Simulation summary

Within r²SCAN, Sn_i^{0} in ordered Sn0.25Si0.75 (P-4m2, #115) (32-site supercell) is found to have a calculated electronic gap between occupied and empty levels of 0.000 eV.